With HSE06, we obtain for the (010) surface of GaAl2AsSb2 (Cm) (4.2 Å film) a surface energy of 0.51 J/m^2.
With revTPSS, we obtain for Bi2S2Se(100) (Immm, No. 71) (film thickness 12.2 Å) (remark: doubtful: it includes the strain energy of another functional's geometry) a surface energy of 0.29 J/m^2.
With LDA, we obtain for CaCo2BP(100) (I4mm, No. 107) (film thickness 7.2 Å) (remark: doubtful: it includes the strain energy of another functional's geometry) a surface energy of 2.13 J/m^2.
Calculations on Ti2CrRh(110) (P4/mmm, No. 123) (film thickness 6.4 Å) with r2SCAN yield a surface energy of 2.12 J/m^2.
Calculations on the (101) surface of Sr4CaZn (P4/mmm) (11.5 Å film) with PBEsol yield a surface energy of 0.58 J/m^2.
Calculations on Sc3NiAl3Si2(10-10) (P-62m, No. 189) (film thickness 11.3 Å) with r2SCAN yield a surface energy of 1.42 J/m^2.
Calculations on InNbO4(010) (P2/c, No. 13) (film thickness 17.4 Å) with SCAN+rVV10 (remark: doubtful: it includes the strain energy of another functional's geometry) yield a surface energy of 1.06 J/m^2.
With HISS, we obtain for RbCaBrI2(010) (P21/m, No. 11) (film thickness 6.9 Å) (remark: doubtful: it includes the strain energy of another functional's geometry) a surface energy of 0.20 J/m^2.
Calculations on the (110) surface of NbPdSi (Pnma) (8.1 Å film) with r²SCAN+rVV10 (remark: doubtful: it includes the strain energy of another functional's geometry) yield a surface energy of 2.64 J/m^2.
Calculations on MnRh5In4(110) (P4/mmm, No. 123) (film thickness 4.5 Å) with HSE03 (remark: doubtful: it includes the strain energy of another functional's geometry) yield a surface energy of 1.45 J/m^2.
Calculations on Hf4Zr2CN5(010) (C2/m, No. 12) (film thickness 9.6 Å) with HSE06 (remark: doubtful: it includes the strain energy of another functional's geometry) yield a surface energy of 2.95 J/m^2.
With r²SCAN+rVV10, we obtain for YbZnSn(11-20) (P63mc, No. 186) (film thickness 9.2 Å) a surface energy of 1.25 J/m^2.
With MACE-MPA-0 (machine-learned potential), we obtain for Ti5TaCo6(010) (Cmmm, No. 65) (film thickness 12.5 Å) a surface energy of 1.83 J/m^2.
With r2SCAN, we obtain for IrCo(10-10) (P-3m1, No. 164) (film thickness 4.6 Å) (remark: doubtful: it includes the strain energy of another functional's geometry) a surface energy of 2.36 J/m^2.
Calculations on RbMgAgTe2(100) (I-4m2, No. 119) (film thickness 6.7 Å) with r²SCAN+SOC (remark: doubtful: it includes the strain energy of another functional's geometry) yield a surface energy of 0.46 J/m^2.
Calculations on the (110) surface of Zr3AuC (Cmcm) (12.9 Å film) with PBEsol yield a surface energy of 2.19 J/m^2.
Calculations on Hf2N(11-20) (P-3m1, No. 164) (film thickness 14.4 Å) with HSE06 (remark: doubtful: it includes the strain energy of another functional's geometry) yield a surface energy of 2.33 J/m^2.
Calculations on Ag4Cu3(110) (C2/m, No. 12) (film thickness 10.9 Å) with EAM (force field) yield a surface energy of 1.17 J/m^2.
Calculations on Cd2SSe(11-20) (P3m1, No. 156) (film thickness 4.2 Å) with PET-OMAD-S (machine-learned potential) yield a surface energy of 0.30 J/m^2.
Calculations on CaLaAgTe3(110) (P21/m, No. 11) (film thickness 7.7 Å) with LDA (remark: doubtful: it includes the strain energy of another functional's geometry) yield a surface energy of 0.65 J/m^2.
With r2SCAN, we obtain for In2Al2BAs5(11-20) (R3m, No. 160) (film thickness 6.0 Å) a surface energy of 0.49 J/m^2.
Calculations on the (11-20) surface of HfTi3Bi2P2 (P3m1) (3.7 Å film) with r2SCAN yield a surface energy of 0.99 J/m^2.
With r2SCAN, we obtain for Mo4C3(11-20) (R3m, No. 160) (film thickness 6.0 Å) a surface energy of 2.62 J/m^2.
Calculations on Sc2ZnGa(110) (Fm-3m, No. 225) (film thickness 4.7 Å) with r2SCAN yield a surface energy of 1.40 J/m^2.
Calculations on Pb3SnS4(010) (P21/m, No. 11) (film thickness 10.3 Å) with SCAN+rVV10 (remark: doubtful: it includes the strain energy of another functional's geometry) yield a surface energy of 0.46 J/m^2.
With PBEsol, we obtain for Rh8Ni(001) (I4/mmm, No. 139) (film thickness 7.5 Å) a surface energy of 2.80 J/m^2.
With HSE06, we obtain for the (100) surface of In2AlPSb2 (I-4m2) (6.6 Å film) a surface energy of 0.58 J/m^2.
Calculations on TaPt5(010) (Cmmm, No. 65) (film thickness 17.7 Å) with PBEsol yield a surface energy of 1.87 J/m^2.
Calculations on FeCoNi3(110) (I4mm, No. 107) (film thickness 3.5 Å) with MEAM (force field) yield a surface energy of 2.00 J/m^2.
Calculations on In3GaPSb3(010) (Cm, No. 8) (film thickness 8.8 Å) with GAM (remark: doubtful: it includes the strain energy of another functional's geometry) yield a surface energy of 0.32 J/m^2.
Calculations on PdAgS4(010) (P2/c, No. 13) (film thickness 7.7 Å) with N12 (remark: doubtful: it includes the strain energy of another functional's geometry) yield a surface energy of 0.08 J/m^2.
With HSE06, we obtain for Pt2NiSi4(10-11) (R-3m, No. 166) (film thickness 9.7 Å) (remark: doubtful: it includes the strain energy of another functional's geometry) a surface energy of 1.16 J/m^2.